Computed values

With r2SCAN+rVV10, we obtain for the (10-13) Zr2Se surface in P6_3/mmc, hexagonal a surface energy of 1.77 J m⁻².
With PBEsol, we obtain for Hf3BN2 in Immm, orthorhombic a net spin moment of 0.00 μB/atom.
With r2SCAN, we obtain for the (001) TiNb4Mo3 surface in Pmmm, orthorhombic a F adsorption energy (r2SCAN) of -2.667 eV.
Calculations on RbAg3Cd2 in P6/mmm, hexagonal with r2SCAN yield a volume per atom of 24.3 Å^3/atom.
With HSE06, we obtain for CaGaO(BO3) in Ccc2, orthorhombic a theoretical min. direct gap of 5.87 eV, a density of 3.24 g/cm3 and an energy above the lowest-energy combination of other phases of -8 meV per atom.
With r2SCAN, we obtain for the (101) surface of ErPtSi in Pnma a surface energy of 1.35 J m⁻².
Calculations on the (11-20) HoMgNi surface in P-62m, hexagonal (NM calculation) with r2SCAN yield a surface energy of 1.12 J m⁻².
Calculations on Sr2CoWO6 in C2/m with r2SCAN+U yield a formation energy from the elements of -2.63 eV atom⁻¹.